crystal & space group & case & functional & remark & result \\
\hline
platinum gallium phosphide Pt₅GaP & P4/mmm & -4.5% [110] uniaxial strain & r2SCAN+SOC & - & density of states within about 0.2 eV of the Fermi energy 0.200 states/eV per atom; energy difference ΔE with respect to the unstrained lattice 36.06 meV atom⁻¹; stress along the uniaxial loading direction (positive for tension) -18.31 GPa \\
TiSiC₂ & P3m1 & -2% [0001] uniaxial strain & HSE & - & theoretical band gap 1.75 eV \\
Nb3VS10 & Pm & - & rVV10 & without LO-TO splitting & ω_max(Γ) 510 cm⁻¹ \\
Fe7Al2 & P-3m1 & - & r2SCAN+rVV10 & - & mean atomic volume 11.9 A^3/atom \\